Computed values

According to PBEsol+SOC, MnZn12 in Im-3 has a magnetic moment per atom of 0.2 μB/atom.
According to PBEsol, NaK3ZrSe2S2 in Cmm2, orthorhombic (remark: doubtful) has a m_h* (harmonic average over directions) of 5.238 mₑ.
According to r2SCAN+rVV10, TiWMoCo intermetallic in Imm2, orthorhombic (with the lattice vectors of TiNbMoCo) has a DOS near E_F (about ±0.2 eV) of 0.720 states/eV per atom, a mean Fermi speed of 3.947 10⁵ m/s, a DOS spin polarization near E_F of 22.92 % and a largest atomic spin magnetic moment of 1.647 μ_B.
At the PBEsol level, AuAg4CuSn4 intermetallic in Pm, monoclinic shows a DOS near E_F (about ±0.2 eV) of 0.321 states/eV per atom.
According to HSE06, GaSeTe in P1 has a calculated minimum vertical band gap of 1.231 eV.
According to MS1, VRuFe2 intermetallic in P4/mmm, tetragonal (remark: doubtful) has a calculated electronic band gap of 0.0 eV.
At the PBEsol+D3(BJ) level, Ba2AsBr in R-3m, rhombohedral shows a heat of formation of -1.9 eV atom⁻¹.
According to HSE06+D3(BJ), ZnAs2F12 in P-1, triclinic (external pressure of 6 GPa) has a calculated electronic band gap of 7.1 eV.
At the HSE06 level, epsilon-Pu in Im-3m (remark: not the ground state) shows a magnetic moment per atom of 6.0 μB/atom.
At the r2SCAN level, Pd7Ni3 intermetallic in C2/m, monoclinic (remark: doubtful) shows a c lattice constant of 5.359 Å.
According to PBEsol, Ca2Pt2Hg intermetallic in Immm, orthorhombic (with the lattice vectors of Ca2Pt2Zn) has an elastic Debye temperature θ_D of 210.2 K.
At the r2SCAN+D3(BJ) level, C20H18 in C2, monoclinic (ε_biax = +2.4% in the (001) plane) shows an electron effective mass m* of 3.49 mₑ.